First-principles data

At the RPBE level, Ru2LaGe2 (space group I4/mmm) (at p = 8 GPa) shows an average DOS within approximately ±0.2 eV of the Fermi level of 0.446 states/eV per atom.